Computed values

Q: What does DFT-HSE06 give for Nb2Bi2BaO9 (space group Cmc21) (remark: with a line 98% as strong at 231 cm⁻¹)?
A: The HSE06 frequency of the strongest IR mode is 278 cm^-1.

Task: estimate the r2SCAN+U result for Cr2ScSbO8 (space group Cm).
Answer: shear modulus 56 GPa and Young's modulus E 150 GPa

Task: estimate the r2SCANh result for GaLa3O6 (space group Cmc21).
Answer: formation enthalpy -3.4 eV/atom

Task: estimate the DFT-HSE06 result for Mg2Ga4Si5O18 (space group Cccm).
Answer: calculated bandgap energy 6.1 eV

Q: What does Meep, on r2SCAN give for triclinic Al11Mn4?
A: The extinction ratio of the wire grid at 365 nm is 43.4 dB and the WGP transmission T (λ = 365 nm) is 62 %.

Q: What does DFT-r2SCAN give for Cu2Ca3Ge3 (space group Cmcm)?
A: The plasma frequency anisotropy ωp,mid/ωp,max along the principal axes is 0.68, the total solar absorptance of a smooth, flat surface is 52 %, the visible light transmission (VLT) at 10 nm film thickness is 26 %, the plasmonic quality factor −ε1/ε2 at 633 nm is 0.00, the reflectance at 633 nm is 47 % and the reflectance contrast between polarisations at 633 nm is 8 points.

Task: estimate the DFT-r2SCAN result for ScFe4Ga4Al4 (space group I4/mmm).
Answer: calculated density 5.87 g/cc, formation energy ΔEcp relative to the most competing phases 7 meV per atom, energy of cohesion 4.04 eV/atom and total density of states (TDOS) at EF 0.49 per eV per atom

Task: estimate the r2SCAN+rVV10 result for Y2CaGe4O12 (space group P4/nbm).
Answer: bulk elastic modulus 123 GPa

Q: What does r2SCANh give for Bi4La2O9 (space group C2)?
A: The total (electronic + ionic) dielectric constant is 37.

Q: What does DFT-HSE06 give for Al4CdSb4S (space group I-4)?
A: The calculated bandgap energy is 1.7 eV.

Task: estimate the DFT-r2SCAN result for AuPd4Mg3 (space group Pmmm).
Answer: bulk elastic modulus 122 GPa

Task: estimate the r2SCAN+rVV10 result for As4O5Cl2 (101) (space group P21/c) (remark: perhaps lowered by a distortion).
Answer: E_surf 0.1 J/m²

Task: estimate the r2SCAN+rVV10 result for SnAl2Cl8 (100) (space group C2/c).
Answer: E_surf 0.1 J/m²

Task: estimate the r2SCAN with the coupling to phonons result for In2CuY (space group I4/mmm).
Answer: γ (r2SCAN) 3.27 mJ/(mol K²)

Q: What does TASK give for SnP2S6 (space group R3)?
A: The excess of the minimum direct energy gap over Eg (DFT, TASK functional) is 0.00 eV.

Task: estimate the DFT-r2SCAN result for Sn3Cu3Zr3H2 (space group P-62m).
Answer: net spin moment 0.0 μB per atom